{"formula": "Co/Cu(100) (single adatom)", "xc": "DFT (PBEsol)", "remark": "the same calculation in r2SCAN+rVV10 missed its lab check on metal adatoms", "adsorption energy referenced to the isolated gas-phase atom (negative if bound) [eV]": -3.704}
{"formula": "Ru self-adatom on Ru(0001) in the presence of 0.25 ML S", "xc": "r2SCAN+rVV10", "remark": "this method missed its lab check on metal adatoms; functionals disagree on its spin; the added element's arrangement is assumed", "adsorption energy referenced to the isolated gas-phase atom (negative if bound) [eV]": -5.016}